First-principles data

The Au interstitial in alpha-quartz GeO2 (P3121) (chemical potentials referenced to the elemental phases) was studied in rev-vdW-DF2 with HSE06 band edges (remark: a lower state may be missing; not checked against measurements), where its formation energy with Fermi level in mid gap equals 1.96 eV and its most stable charge with Fermi level in mid gap equals 1 e.